DFT results

Formula & Symmetry & System & Method & Remark & Surface formation energy [J m-2] \\
\hline
tetragonal LaPtPdGa2(100) & P4/nmm & 6.5 Å film & HSE12s & doubtful: it includes the strain energy of another functional's geometry & 1.17 \\
tetragonal HfNi4P2(001) & P42/mnm & 8.8 Å film & r2SCAN+rVV10 & - & 2.44 \\
Ti5Ru4Ga & P4/mmm & (110) surface, 6.5 Å film & PBEsol & - & 2.51 \\
NiSbTe & P213 & (001) surface, 9.4 Å film & N12 & doubtful: it includes the strain energy of another functional's geometry & 0.45 \\
hexagonal MgRh2(10-10) & P63/mmc & 13.2 Å film & HSE06 & doubtful: it includes the strain energy of another functional's geometry & 1.64 \\
tetragonal WCr(001) & P4/nmm & 18.0 Å film & HSE12s & doubtful: it includes the strain energy of another functional's geometry & 4.47 \\
tetragonal WRu2(001) & I41/amd & 5.9 Å film & HSE06 & doubtful: it includes the strain energy of another functional's geometry & 3.73 \\
rhombohedral ZrV3C4(11-20) & R-3m & 4.5 Å film & HSE06 & doubtful: it includes the strain energy of another functional's geometry & 3.20 \\
tetragonal W4Rh5Zn(101) & P4/mmm & 8.2 Å film & AM05 & doubtful: it includes the strain energy of another functional's geometry & 3.33 \\
orthorhombic V5Ge(100) & Cmmm & 6.2 Å film & BLYP & doubtful: it includes the strain energy of another functional's geometry & 1.87 \\
tetragonal TiFe2Co5(100) & I4/mmm & 7.7 Å film & EAM (force field) & - & 1.86 \\
FrGaS2 & C2/c & (001) surface, 10.9 Å film & r2SCAN & - & 0.43 \\
ZrIr2In & I4/mmm & (100) surface, 4.3 Å film & LDA & doubtful: it includes the strain energy of another functional's geometry & 2.15 \\
tetragonal ordered MgS0.5Te0.5(110) & I-42d & 10.7 Å film & PBEsol & - & 0.48 \\
Pb2SeTe & P2/m & (110) surface, 3.8 Å film & r2SCAN & - & 0.46 \\
Ca3N2 & P-3m1 & (10-11) surface, 14.8 Å film & PBEsol & - & 0.75 \\